PET-OMat-S (machine-learned potential) gives CdPTe<sub>3</sub> (#12) (remark: doubtful: it includes the strain energy of another functional's geometry) an enthalpy of formation of -0.1 eV atom⁻¹.
DFT-LDA predicts that Al4B4N4As3P (P-6m2) has an energy relative to the composition-weighted average of AlBNAs and AlBNP in their P-6m2 forms of -3.450 meV atom⁻¹.